Within HSE06, the BaIn₂Te₄ (100) surface (I422) (4.2 Å thin film) is found to have a theoretical bandgap energy of 2.48 eV. the TaRh₂ (001) surface (I4₁/amd) (6.0 Å thin film) was studied in HSE06, where its theoretical bandgap energy equals 0.00 eV. Within GGA-PBEsol, the Sr₃PdP₄ (010) surface (Immm) (13.6 Å thin film) is found to have a theoretical bandgap energy of 0.00 eV. Measurements on MgCu2SiS4 (Pmn21) find a band gap of 3.2 eV (orthorhombic). MgCu2SiS4 (Pmn21) was studied in HSE06, where its theoretical bandgap energy equals 3.12 eV. LaRuPbSi (P2₁/m) was studied in HSE06, where its theoretical bandgap energy equals 0.00 eV. Sr₂CaPdAl₃Ge₂ (Amm2) was studied in HSE06, where its theoretical bandgap energy equals 0.00 eV. the SrIn₂Bi (100) surface (Pmmn) (4.9 Å thin film) was studied in vdW-DF2, where its theoretical bandgap energy equals 0.00 eV. Y₅Ag (P4/mmm) was studied in SOGGA, where its theoretical bandgap energy equals 0.00 eV. the RbKCdO₂ (100) surface (I4mm) (8.0 Å thin film) was studied in HSE06, where its theoretical bandgap energy equals 2.51 eV. Within r²SCAN, Ti₄Ni₇AgAl₄ (P4̄3m) is found to have a theoretical bandgap energy of 0.00 eV. BaIn₄Sb₂ (C2/m) was studied in HISS, where its theoretical bandgap energy equals 0.00 eV. Within r²SCAN, the (11-20) surface of Zr2Zn2GaAl (P-6m2) (8.5 Å film) is found to have a theoretical bandgap energy of 0.00 eV.